Calculated properties

At the HSE level, the P–vacancy complex (PGe–VSi) in zinc-blende Si0.5Ge0.5 (an ordered alloy, charge -2, spin 1/2, about Cs symmetry, nucleus: Si with 4 Ge at 2.40 to 2.42 Å, 6.32 Å from the atom with the most spin, mean of 2 alike) (remark: the isotropic part lacks core polarization) shows a ²⁹Si isotropic hf coupling (Axx + Ayy + Azz)/3 of -12.2 MHz and a ²⁹Si anisotropic hyperfine parameter b (with A∥ = a + 2b) of -2.35 MHz.
At the transition-state theory on HSE06-D3(BJ)//r2SCAN+rVV10 with a ωB97M-V cluster correction level, the etch step (*O)3Si(OCH3) + HCl(g) → (*O)3SiCl + CH3OH(g) (HCl replacing OCH3) on hydroxylated α-cristobalite SiO2(101) (4.9 OH/nm², single silanols) (1.63 nm² cell) (remark: r2SCAN+rVV10 missed its lab check on barriers) shows a log10 of the rate of passage through the TS in s⁻¹ per free site from the gas-phase reactant at 1 Torr and 25 °C of -13.4, a log10 of the rate of passage through the TS in s⁻¹ per free site from the gas-phase reactant at 1 Torr and 250 °C of -6.9, a log10 of the rate of passage through the TS in s⁻¹ per free site from the gas-phase reactant at 1 Torr and 600 °C of -3.5, a log base 10 of the per-second reaction rate constant of the adsorbed species at 25 °C of -9.3, a log base 10 of the per-second reaction rate constant of the adsorbed species at 250 °C of -0.1 and a log base 10 of the per-second reaction rate constant of the adsorbed species at 600 °C of 4.7.